Calculated properties

cubic Ag$_5$Ta$_4$O$_{12}$ (F$\bar{4}$3m) by r2SCAN meta-GGA => calculated density 8.47 g/cm3, formation energy with respect to competing phases 109 meV/atom, E$_{coh}$ per atom 5.84 eV atom⁻¹, total DOS at the Fermi energy 0.23 per eV per atom